| formula | system | theory | remark | piezoelectric coefficient e33 [C/m2] | piezoelectric coefficient e31 [C/m2] | piezoelectric coefficient e15 [C/m2] | piezoelectric stress constant e31,f of a clamped thin film [C/m2] |
|---|---|---|---|---|---|---|---|
| wurtzite Zn0.67Mg0.33O with Ce on 2.08% of the cation sites and compensating vacancies on 2.08% of the cation sites | stress-free, one quasi-random Zn30Mg16CeO48 cell, single domain | r2SCAN meta-GGA | not checked against measurements | 1.47 | -0.49 | -0.36 | -1.23 |
| wurtzite AlN with Ca on 16.7% of the cation sites and Ti on 16.7% of the cation sites | stress-free, one quasi-random Al32Ca8Ti8N48 cell, single domain | r2SCAN+rVV10 | not checked against measurements | 1.49 | -0.59 | -0.29 | -1.29 |